Simulation summary

Rb2NbF4 [Fmmm, orthorhombic]; r2SCAN; ρ 4.393 g/cm^3; mean nearest-neighbor separation 2.337 angstrom; unit-cell parameter a 6.046 angstrom; cell length b 6.049 angstrom; c-axis lattice parameter 14.05 angstrom; Nb-site bond length averaged over the 6 nearest neighbours 2.162 angstrom
NaPt2S3 [R-3m, rhombohedral]; HSE06; ρ 6.760 g/cm^3; mean nearest-neighbor separation 2.455 angstrom; unit-cell parameter a 7.048 angstrom; c-axis lattice parameter 17.45 angstrom; S-site bond length averaged over the 3 nearest neighbours 2.348 angstrom
AgAuZnGeSe4 [I-4]; r2SCAN; ρ 6.390 g/cm^3; mean nearest-neighbor separation 2.461 angstrom; unit-cell parameter a 5.964 angstrom; c-axis lattice parameter 11.09 angstrom; average distance between Ag and its 4 nearest neighbours 2.657 angstrom; average distance between Au and its 4 nearest neighbours 2.600 angstrom
AgCdSbO4 [I-4, tetragonal]; r2SCAN (remark: doubtful: two programs disagree under PBEsol); ρ 5.412 g/cm^3; unit-cell parameter a 5.875 angstrom; c-axis lattice parameter 7.219 angstrom
Nb4RuMo3 [P4/mmm, tetragonal]; r2SCAN; ρ 9.578 g/cm^3; mean nearest-neighbor separation 2.772 angstrom; unit-cell parameter a 3.205 angstrom; c-axis lattice parameter 12.84 angstrom; Ru-site bond length averaged over the 8 nearest neighbours 2.775 angstrom
ZrV2C2 [R-3m, rhombohedral]; r2SCAN; ρ 6.104 g/cm^3; mean nearest-neighbor separation 2.089 angstrom; unit-cell parameter a 3.063 angstrom; c-axis lattice parameter 21.80 angstrom; Zr-site bond length averaged over the 6 nearest neighbours 2.327 angstrom
TlCdInI2Br4 [C2, monoclinic]; HSE06; ρ 4.848 g/cm^3; mean nearest-neighbor separation 2.833 angstrom; unit-cell parameter a 7.370 angstrom; cell length b 12.40 angstrom; c-axis lattice parameter 7.548 angstrom; β angle of the conventional unit cell 93.59 °
LiInSe2 [R-3m]; r2SCAN; ρ 5.378 g/cm^3; mean nearest-neighbor separation 2.774 angstrom; unit-cell parameter a 3.924 angstrom; c-axis lattice parameter 19.44 angstrom; Se-site bond length averaged over the 6 nearest neighbours 2.785 angstrom; vs measured: LiInSe2 (orthorhombic, Pna21): density = 4.47 g/cm³
Zr2MoAu [P4/mmm]; r2SCAN; ρ 10.28 g/cm^3; mean nearest-neighbor separation 2.897 angstrom; unit-cell parameter a 3.415 angstrom; c-axis lattice parameter 6.583 angstrom; Zr-site bond length averaged over the 14 nearest neighbours 3.116 angstrom
Hf3CuAl3Si2 [P-62m, hexagonal]; r2SCAN; ρ 8.437 g/cm^3; mean nearest-neighbor separation 2.562 angstrom; unit-cell parameter a 6.687 angstrom; c-axis lattice parameter 3.741 angstrom; Cu-site bond length averaged over the 9 nearest neighbours 2.547 angstrom
PSeCl [R3m, rhombohedral]; rev-vdW-DF2; ρ 3.615 g/cm^3; mean nearest-neighbor separation 2.550 angstrom; unit-cell parameter a 3.582 angstrom; c-axis lattice parameter 18.03 angstrom; P-site bond length averaged over the 6 nearest neighbours 2.572 angstrom
Mg2GeSiN4 [I-4, tetragonal]; HSE06; ρ 3.852 g/cm^3; mean nearest-neighbor separation 1.848 angstrom; unit-cell parameter a 4.632 angstrom; c-axis lattice parameter 8.254 angstrom; Mg-site bond length averaged over the 4 nearest neighbours 2.087 angstrom
BaAgAl2 [R-3m]; r2SCAN; ρ 4.589 g/cm^3; mean nearest-neighbor separation 2.893 angstrom; unit-cell parameter a 4.479 angstrom; c-axis lattice parameter 18.69 angstrom; Ag-site bond length averaged over the 6 nearest neighbours 2.652 angstrom
WNi2Pt2 [C2/m, monoclinic]; r2SCAN; ρ 17.14 g/cm^3; mean nearest-neighbor separation 2.591 angstrom; unit-cell parameter a 8.322 angstrom; cell length b 3.726 angstrom; c-axis lattice parameter 5.991 angstrom; β angle of the conventional unit cell 133.8 °
SnSiGe5C [Cm, monoclinic]; r2SCAN; ρ 5.271 g/cm^3; mean nearest-neighbor separation 2.249 angstrom; unit-cell parameter a 12.71 angstrom; cell length b 3.858 angstrom; c-axis lattice parameter 6.804 angstrom; β angle of the conventional unit cell 99.74 °
CaLi2In [Fm-3m, cubic]; r2SCAN; ρ 3.174 g/cm^3; mean nearest-neighbor separation 3.061 angstrom; unit-cell parameter a 7.068 angstrom; Li-site bond length averaged over the 8 nearest neighbours 3.061 angstrom
NiCuIn4 [P4/mmm]; r2SCAN; ρ 8.020 g/cm^3; mean nearest-neighbor separation 2.678 angstrom; unit-cell parameter a 4.389 angstrom; c-axis lattice parameter 6.249 angstrom; Cu-site bond length averaged over the 8 nearest neighbours 2.718 angstrom
HfTiZrNi4Sb4 [I-4, tetragonal]; HSE06; ρ 8.155 g/cm^3; mean nearest-neighbor separation 2.533 angstrom; unit-cell parameter a 5.987 angstrom; c-axis lattice parameter 11.81 angstrom; average distance between Hf and its 4 nearest neighbours 2.580 angstrom; average distance between Ti and its 4 nearest neighbours 2.503 angstrom
Cs3Ag3P2 [R-3m, rhombohedral]; r2SCAN; ρ 5.109 g/cm^3; mean nearest-neighbor separation 2.928 angstrom; unit-cell parameter a 6.398 angstrom; c-axis lattice parameter 21.57 angstrom; Ag-site bond length averaged over the 2 nearest neighbours 2.446 angstrom
Mg2PtO4 [Pbam, orthorhombic]; HSE06; ρ 7.201 g/cm^3; mean nearest-neighbor separation 2.034 angstrom; unit-cell parameter a 5.168 angstrom; cell length b 9.143 angstrom; c-axis lattice parameter 3.003 angstrom; Mg-site bond length averaged over the 7 nearest neighbours 2.225 angstrom
Ba6HfO8 [Fm-3m, cubic]; HSE06; ρ 6.062 g/cm^3; mean nearest-neighbor separation 2.433 angstrom; unit-cell parameter a 10.74 angstrom; Ba-site bond length averaged over the 6 nearest neighbours 2.721 angstrom
CaMg2Te3 [Immm, orthorhombic]; r2SCAN; ρ 4.587 g/cm^3; mean nearest-neighbor separation 2.976 angstrom; unit-cell parameter a 4.290 angstrom; cell length b 6.162 angstrom; c-axis lattice parameter 12.91 angstrom; Te-site bond length averaged over the 6 nearest neighbours 3.055 angstrom
TiNiSi2 [Pmn2_1, orthorhombic]; r2SCAN; ρ 5.268 g/cm^3; mean nearest-neighbor separation 2.404 angstrom; unit-cell parameter a 3.776 angstrom; cell length b 5.489 angstrom; c-axis lattice parameter 4.950 angstrom; Ti-site bond length averaged over the 10 nearest neighbours 2.699 angstrom
La4SnGe3 [Cm, monoclinic]; r2SCAN; ρ 6.513 g/cm^3; mean nearest-neighbor separation 2.976 angstrom; unit-cell parameter a 9.406 angstrom; cell length b 8.412 angstrom; c-axis lattice parameter 6.215 angstrom; β angle of the conventional unit cell 112.3 °